Crystal, Space group, Case, Theory, Remark, Result
Ag2GaAlO4, P-3m1, "bands: hse06, direction: fastest, kelvin: 300, field: 300, length: 50, alpha: 0.34", "ensemble Monte Carlo (on r²SCAN's valleys corrected by HSE06, with an input set by hand)", with an input chosen by hand, electron ⟨v⟩ over the first 50 nm travelled at F = 300 kV/cm 2.77 10⁷ cm/s; electron drift mobility in the field direction from Monte Carlo simulation 410 cm²/Vs
Li2SnN2, P-3m1, -, ensemble Monte Carlo (on r²SCAN's valleys corrected by HSE06), -, electron ⟨v⟩ over the first 50 nm travelled at F = 300 kV/cm 2.51 10⁷ cm/s; electron drift velocity at 300 kV/cm 2.42 10⁷ cm/s